DFT results

[DFT (PBEsol)] Sc6GeS5 (C2/m): E_form = -1.84 eV per atom
[DFT (PBEsol)] Nb2Ir2GaSb (I-42d): E_form = -0.53 eV per atom